formula & symmetry & system & method & remark & result & observed \\
\hline
zinc blende AlAs & - & - & PBE & - & highest zone-centre vibration of the computed cell 376.1 cm⁻¹ & - \\
Ti2P & #189 & neutral vacant titanium site (Va_Ti) (11-fold site), P-rich environment, 27 atoms per supercell & PBE & - & formation energy 0.60 eV & - \\
In3AlGa2N6 & P31m & - & PBEsol & doubtful & mean electronic relative permittivity 7.324; long-wavelength refractive index (mean over directions) 2.706 & - \\
Sc2GaAlN4 & #123 & (110) facet, film thickness 6.5 Å & PBEsol & - & ionization potential 3.84 eV & - \\
NaLi3C2O6 & #12 & - & PBE & - & mean distance to the nearest neighbour 1.557 Å; lattice constant b 4.892 Å; mean distance from Li to its 6 nearest neighbours 2.283 Å & - \\
4H-SiC & - & phosphorus on the carbon site (P_C) (site 1 of 2), 1-in-16 doping, with -1.6% equibiaxial strain parallel to (0001) & PET-OMat-S (machine-learned potential) & - & substitution energy 2.48 eV & - \\
CdHgZnTe3 & Imm2 & (010) surface, 6.9 Å film & PBE & - & ionization potential 5.11 eV & - \\
Sr2NF & #166 & (11-20) facet, film thickness 5.7 Å & PBE & - & mean distance to the nearest neighbour 2.477 Å; distance between the film's outermost nuclei 3.653 Å; shortest distance between two atoms 2.396 Å & - \\
HgZnSeTe & R3m & - & r²SCAN & - & calculated smallest direct gap 0.159 eV & - \\
YTi2S4I & #123 & - & MACE-MPA-0 (machine-learned potential) & doubtful: it relaxed to a cell whose proportions differ from the given one's by over 8% & bulk modulus 57 GPa & - \\
WMo3Te8 & #44 & - & optB88-vdW & - & calculated widest gap near the Fermi level 0.752 eV; calculated gap between filled and empty levels 0.752 eV & - \\
YScAlN3 & P3m1 & (11-20) surface, 9.5 Å film & HSE06 & - & calculated smallest direct gap 2.128 eV & - \\
Ge2AsP & Cm & - & MACE-MPA-0+D3(BJ) (machine-learned potential) & - & volume 21.9 Å³ per atom & - \\
Y2PF3 & #65 & carbon on the phosphorus site (C_P), 1 in every 4 substituted & PET-OMat-S (machine-learned potential) & - & substitution energy 3.67 eV & - \\
cubic ZnS & - & neutral oxygen interstitial defect (O_i), supercell size: 32 atoms & HSE06@PBE & - & calculated widest gap near the Fermi level 3.199 eV; calculated gap between filled and empty levels 3.199 eV & undoped ZnS (sphalerite, F-43m): band gap 3.6 eV \\
HfTaW2O8 & #2 & - & optB88-vdW & - & formation energy -2.70 eV per atom & - \\
BiSb3Se3Te3 & Cm & sheet, 1 layer & PBE+D3 & doubtful & electron affinity 4.90 eV & - \\
Mg2Cd2HgSSe4 & Pm & - & PBEsol & - & volume 26.8 Å³ per atom & - \\
TiWCP & #160 & (11-20) facet, film thickness 4.7 Å & r²SCAN & - & work function 4.41 eV & - \\
WMoGeSi3 & #99 & rhenium on the molybdenum site (Re_Mo), 1 in every 4 substituted & MS2 & doubtful: it includes the strain energy of another functional's geometry & substitution energy 0.65 eV & - \\
Ba2ZrTiO6 & #225 & lanthanum on the barium site (La_Ba), 1 in every 8 substituted & PBEsol & - & substitution energy -0.39 eV & - \\
SiGe & #11 & neutral antisite silicon on the germanium sublattice (Si_Ge) (next to 1 Ge and 3 Si), +2% equibiaxial strain in (001) ∥ cubic {110}, supercell size: 64 atoms, μ at the Ge-rich limit & PBE & doubtful: it includes the strain energy of another functional's geometry & formation energy -0.06 eV & - \\
cubic perovskite SrTiO3 & - & neutral antisite titanium on the strontium sublattice (Ti_Sr), vs. pure elements, 40 atoms/cell & SevenNet-l3i5 (machine-learned potential) & - & formation energy 4.65 eV & - \\
NiSi2 & #225 & (111) facet, film thickness 9.3 Å & PBEsol & - & surface energy 1.22 J/m² & - \\